DFT results

Calculations on Sc₄AgAl₃ [P4/mmm] with r2SCAN meta-GGA yield a resistivity × MFP, worst axis of 29.5 ×10⁻¹⁶ Ω m².

With r2SCAN meta-GGA, we obtain for Ti4VIr3 [Pmmm] a resistivity × MFP, worst axis of 31.5 ×10⁻¹⁶ Ω m² and a spin polarization of the current of -5 %.

Calculations on YIr6Ge4 [P-6m2] with r2SCAN meta-GGA yield a resistivity × MFP, worst axis of 33.0 ×10⁻¹⁶ Ω m².

Calculations on RhPdZnGa [P4mm] with r2SCAN meta-GGA yield a resistivity × MFP, worst axis of 19.6 ×10⁻¹⁶ Ω m².

With r2SCAN meta-GGA, we obtain for Ti₂PtGe₂ [C2/m] a resistivity × MFP, worst axis of 30.5 ×10⁻¹⁶ Ω m².

With r2SCAN meta-GGA, we obtain for YScFe₄B₄ [P4/mmm] a resistivity × MFP, worst axis of 78.2 ×10⁻¹⁶ Ω m².

With r2SCAN meta-GGA, we obtain for NbVW4 [P4/mmm] a resistivity × MFP, worst axis of 12.6 ×10⁻¹⁶ Ω m².

Calculations on Hf₆ZnIn₅ [Cmmm] with r2SCAN meta-GGA yield a resistivity × MFP, worst axis of 18.6 ×10⁻¹⁶ Ω m².

With r2SCAN meta-GGA, we obtain for Cu₅AgAl₂ [Pbam] a resistivity × MFP, worst axis of 8.37 ×10⁻¹⁶ Ω m².

Calculations on IrCu₅Ga₂ [Pbam] with r2SCAN meta-GGA yield a resistivity × MFP, worst axis of 20.1 ×10⁻¹⁶ Ω m².

With r2SCAN meta-GGA, we obtain for Y₃Pt₄Al₇ [C2/m] a resistivity × MFP, worst axis of 42.6 ×10⁻¹⁶ Ω m².

Calculations on Y₂Ir₅GeB₂ [P4/mbm] with r2SCAN meta-GGA yield a resistivity × MFP, worst axis of 69.5 ×10⁻¹⁶ Ω m².

Calculations on YAu₅ [Cm] with r2SCAN meta-GGA yield a resistivity × MFP, worst axis of 20.5 ×10⁻¹⁶ Ω m².

With r2SCAN meta-GGA, we obtain for RhAu₂Zn₂ [Cmmm] a resistivity × MFP, worst axis of 15.2 ×10⁻¹⁶ Ω m².

Calculations on Ca2La4Bi3N2 [I4/mmm] with r²SCAN+rVV10 yield a resistivity × MFP, worst axis of 400 ×10⁻¹⁶ Ω m².

Calculations on Y2Zn16Al [R3m] with r2SCAN meta-GGA yield a resistivity × MFP, worst axis of 23.8 ×10⁻¹⁶ Ω m².

With r2SCAN meta-GGA, we obtain for Zr₂FeIn [P4/mmm] a resistivity × MFP, worst axis of 22.0 ×10⁻¹⁶ Ω m² and a spin polarization of the current of 45 %.

Calculations on Sr₃Pt₂Sn₄ [C2/m] with r2SCAN meta-GGA yield a resistivity × MFP, worst axis of 64.4 ×10⁻¹⁶ Ω m².

Calculations on Mg3Pd [P63cm] with r2SCAN meta-GGA yield a resistivity × MFP, worst axis of 13.7 ×10⁻¹⁶ Ω m².

Calculations on Y₄CO₃ [P2/c] with r2SCAN meta-GGA yield a resistivity × MFP, worst axis of 19.0 ×10⁻¹⁶ Ω m².

With r2SCAN meta-GGA, we obtain for BaPt2Ga [P63/mmc] a resistivity × MFP, worst axis of 70.8 ×10⁻¹⁶ Ω m².

With r²SCAN+rVV10, we obtain for CaSc₄Sb₅ [Immm] a resistivity × MFP, worst axis of 72.4 ×10⁻¹⁶ Ω m².

With r2SCAN meta-GGA, we obtain for CaNiSn₃ [Cmmm] a resistivity × MFP, worst axis of 57.3 ×10⁻¹⁶ Ω m².

Calculations on Sr₂AgZn₃ [Imm2] with r2SCAN meta-GGA yield a resistivity × MFP, worst axis of 17.9 ×10⁻¹⁶ Ω m².